compound	system	theory	remark	F 1s BE (vs. E_vac of the adsorbate-free surface, one-point calibration to experiment) [eV]
hydroxylated α-Al2O3(0001), with 15.3 bridging OH per nm²	F atom (bonded to P; accepting 2 H bonds from O; one of 4 alike) of intact adsorbed PF5, coverage 0.73 per nm²	HSE06 ΔSCF on r2SCAN+rVV10 geometries	its lab check passed, but had no case like this; at best metastable, as a reacted form is lower; a bond of the surface opens	690.80